Compound; Symmetry; System; Method; Volume per atom [Å³ per atom]
cubic Cu3HgC; Pm-3m, no. 221; +2.4% equibiaxial strain in (001); MACE-MPA-0 (machine-learned potential); 13.2